According to PET-OMAD-S (machine-learned potential), Ga3AlN3Sb (P3m1) has a lowest optical phonon at the zone centre (negative if imaginary) of 25.39 cm⁻¹.

At the MACE-MPA-0 (machine-learned potential) level, TaMoO4 (P2_1/c, no. 14) (applied [001]–[010] shear of +3.38%) shows an energy relative to the unstrained cell of 4.264 meV/atom and a shear stress of 3.527 GPa.

At the SCAN level, Fe3Co6GeSi2 (P-3m1, no. 164) shows a density of states within about 0.4 eV of the Fermi level of 0.275 states/eV per atom, a spin polarisation near the Fermi level of 5.62 % and a largest spin moment on one atom of 3.078 μB.

At the PBEsol level, ordered Si0.5Sn0.5 (P6_3mc, no. 186) (remark: doubtful: the gap is so narrow that the bands may be crossed or inverted) shows a computed smallest direct gap of 0.117 eV.